Calculated properties

- In₄AlNSb₄ (R3m): DFT (r2SCAN) (remark: without LO-TO splitting) top zone-centre optical mode 513 cm-1
- Fe3Ni4Ge (P4/mmm), at 8 GPa: DFT (r2SCAN) (remark: without LO-TO splitting) top zone-centre optical mode 319 cm-1